Calculated properties

- Co4Ir3 intermetallic [Immm]: r2SCAN meta-GGA formation energy 0.08 eV atom⁻¹
- Zr2TiC3 (zirconium titanium carbide) [P-3m1], (10-12) slab: r2SCAN meta-GGA γ_surf 1.67 J/m2
- Mg4Zn12SeS15 [R3m], (11-20) surface: r2SCAN meta-GGA γ_surf 0.56 J/m2
- Ni2CrS4 [Imma]: r2SCAN meta-GGA magnetization M 0.30 μB/atom
- TiTc2Sb (titanium technetium antimonide) [Fm-3m]: r2SCAN+rVV10 magnetization M 0.00 μB/atom
- ThPd2Zn9 intermetallic [I4_1/amd]: r2SCAN meta-GGA magnetization M 0.00 μB/atom
- Zn2InPN4 [I-4]: a search for surface states (r2SCAN) (remark: may differ on a face or cut of like energy) calculated extension of empty surface states into the gap from the conduction band edge 0.24 eV, calculated band gap narrowing due to occupied surface states 0.74 eV, calculated energy range of the band gap covered by surface states 0.98 eV
- Cu3Ru4O12 (copper ruthenium oxide) [Im-3], species: H2: r2SCAN meta-GGA −ΔE_rxn for H2 uptake 2.72 eV per molecule, gravimetric H2 uptake in the first step 0.26 %
- Ca2CrNbO6 [P21/c]: DFT (PBEsol) maximum atomic magnetic moment μ_max 2.18 Bohr magnetons, volume magnetization μ0M 0.00 T, lowest energy among non-FM spin configurations, referenced to FM -48 meV per magnetic atom
- Ti4InN (titanium indium nitride) [P6_3/mmc], neutral indium vacancy defect (v_In): r2SCAN meta-GGA net magnetic moment of the vacancy supercell relative to the pristine supercell 0.00 Bohr magnetons
- Cu8Hg3IrSi4Te8Se8 [C2]: r2SCAN+rVV10 formation energy -0.17 eV atom⁻¹
- Fe15RuP64 (iron ruthenium phosphide) [C2]: r2SCAN meta-GGA formation energy -0.33 eV atom⁻¹
- Ce2SbTe [P4/mmm]: r2SCAN+rVV10 V/N 33.3 Å^3/atom
- ZnInAsSe [Pmn2_1]: G₀W₀@r2SCAN calculated QP gap at the G0W0 level 1.14 eV
- YSc2Rh [Pnma]: r2SCAN meta-GGA surface energy γ of the lowest-energy face in its most stable termination 1.01 J/m2, WF of the most easily formed facet in its most stable termination 2.99 eV
- Sc3GaN (scandium gallium nitride) [Pm-3m], (210) slab: r2SCAN meta-GGA γ_surf 1.91 J/m2
- antiferroelectric PbZrO3, zinc-on-lead substitution (Zn_Pb): r2SCAN, against HSE06's band edges donor transition level below the conduction band minimum 3.53 eV, defect acceptor level above the valence band edge 3.23 eV, depth of the deepest CTL from the closest band edge 0.62 eV
- Sc5SiSe5 [C2/m]: r2SCAN meta-GGA formation energy -1.75 eV atom⁻¹
- Li4LaPd2 intermetallic [P4_2/mnm], (210) slab: r2SCAN meta-GGA γ_surf 0.74 J/m2
- Nb2Be3Al [P63/mmc], (0001) surface: RPBE E_ads(H) from RPBE -0.75 eV, E_ads(S) from RPBE -2.32 eV, RPBE adsorption energy difference E_ads(H) − E_ads(S) 1.58 eV
- TaGe (tantalum germanide) [P2_13], aluminum interstitial (Al_i): r2SCAN meta-GGA binding energy for single-Al insertion -2.60 eV, voltage for inserting one aluminum atom -0.87 V, volume change on inserting one Al atom 16.0 Å³, M_tot(host cell + one Al atom) − M_tot(host cell) 0.00 Bohr magnetons
- ScInSe2 (scandium indium selenide) [R-3m], neutral indium vacancy defect (v_In): r2SCAN meta-GGA net magnetic moment of the vacancy supercell relative to the pristine supercell 0.00 Bohr magnetons
- BiInO4 (bismuth indium oxide) [Cmmm], hydrogen interstitial (H_i): r2SCAN meta-GGA binding energy for single-H insertion 1.58 eV, volume change on inserting one H atom 6.9 Å³, M_tot(host cell + one H atom) − M_tot(host cell) 0.00 Bohr magnetons
- Hf2CoIn [Fm-3m]: r2SCAN+rVV10 D_calc 11.85 g cm⁻³, ΔE vs. competing phases 172 meV per atom, E_coh 5.44 eV atom⁻¹, density of states at the Fermi level 0.10 per eV per atom
- CsLi2P (cesium lithium phosphide) [Pmmn]: r2SCAN meta-GGA magnetization M 0.00 μB/atom
- Pm16TeSe7O48 [P-1]: r2SCAN meta-GGA (remark: 4f moments left out) magnetization M 0.00 μB/atom
- W3TeO12 [P1], (100) slab: band alignment in G0W0 (on r2SCAN's bands) (remark: from the mean of two faces 0.4 eV apart) IP (G0W0) 10.30 eV, electron affinity from one-shot GW 6.72 eV, CBM energy above the H⁺/H₂ redox level at pH 7 (G₀W₀) -2.69 eV, hole driving force for water oxidation (G0W0, pH 7) 5.04 eV, min(HER margin, OER margin) at pH = 7 (G0W0, lowest-energy facet) -2.69 eV
- HfTa3N6 (hafnium tantalum nitride) [P2_1/m], (10-1) slab: r2SCAN meta-GGA γ_surf 1.47 J/m2
- perovskite CuSeO3: r2SCAN meta-GGA elastic shear modulus 40 GPa, E 96 GPa
- Al4(P2S6)3 [C2]: the study of doping limits (r2SCAN+rVV10, against HSE06's band edges) n-type Fermi-level limit below EC 1.15 eV, p-type doping limit relative to the valence band maximum 0.48 eV
- ScNbSb (scandium niobium antimonide) [I4/mmm]: r2SCAN+rVV10 surface energy γ of the lowest-energy face in its most stable termination 0.83 J/m2, WF of the most easily formed facet in its most stable termination 4.33 eV
- Ag2SiO3 [P2_12_12_1]: r2SCAN, harmonic lowest zone-center optical phonon frequency from r2SCAN (imaginary modes shown as negative) 37 1/cm, highest optical phonon frequency at the Gamma point calculated with r2SCAN without LO/TO splitting 1000 1/cm, DFT (r2SCAN) frequency of the lowest-lying period-doubling lattice mode (imaginary taken as negative) 28 1/cm, max. imag. phonon freq. (r2SCAN, listed as negative, 0 if none) 0 1/cm, maximum phonon frequency (r2SCAN) 1032 1/cm, centre of gravity of the r²SCAN vibrational density of states 366 1/cm